Simulation summary

Calculations on MgCdCl4 (space group P2/m) with PET-OMat-S+D3(BJ) (machine-learned potential) yield a bulk modulus K of 21 GPa.